First-principles data

According to r2SCAN+rVV10, a surface O atom (bonded to 3 Hf, and to Hf of the adsorbate; 0.4 Å below the adsorbate-free surface's top heavy atom) beside intact adsorbed Hf(NMe2)4 on clean (-111)-oriented monoclinic HfO2 surface (at a coverage of 0.76/nm²) has a shortest O–Hf bond of 2.17 Å, a max. O-Hf bond distance of 2.37 Å and an oxygen–hafnium bond distance to the adsorbate of 2.36 Å.